| formula | space group | case | method | remark | result |
|---|---|---|---|---|---|
| MoBi₆O₉Cl₆ | #12 | - | HSE06 | - | theoretical band gap 3.18 eV |
| Al₂MgTe₄ | #33 | - | r2SCAN+rVV10 | - | shear modulus 16 GPa; Young's modulus 40 GPa |
| Mn₇MoSb₄ | #99 | - | r2SCAN | - | density 7.20 g/cm³; energy above competing phases 77 meV/atom; cohesive energy 3.29 eV/atom; states at Fermi level 0.53 per eV per atom |
| Zr₅N₆ | #12 | (131) surface plane | r2SCAN | - | surface energy 1.30 J/m2 |
| Y₂Se₃ | #71 | - | QSGW | - | least direct gap by QSGW 3.64 eV |
| Ti₇AcBaRb₃₁O₃₂ | #1 | - | r2SCANh | - | formation energy -2.20 eV/atom |
| Y₇TiGeW₇O₃₂ | #1 | - | HSE06 | - | theoretical band gap 1.70 eV |
| Rb₃BO₃ | #167 | - | r2SCAN | - | shear modulus 11 GPa; Young's modulus 29 GPa |
| GaCoNi₂ | #139 | - | r2SCAN | - | largest atomic moment 1.70 μB; magnetisation 0.58 T; size of the spin polarisation at Fermi level 17 %; lead of parallel spins over the best other order 65 meV per magnetic atom |
| VNb₁₀TiB₂₄ | #187 | - | r2SCAN | - | bulk modulus 283 GPa |
| Sr-åkermanite (MgSr₂Si₂O₇) | - | (201) surface plane | r2SCAN | - | surface energy 1.21 J/m2 |
| ReAgO₃ | #201 | - | r2SCAN | the magnetic order is undecided | largest atomic moment 0.13 μB; magnetisation 0.06 T; size of the spin polarisation at Fermi level 17 %; lead of parallel spins over the best other order 2 meV per magnetic atom |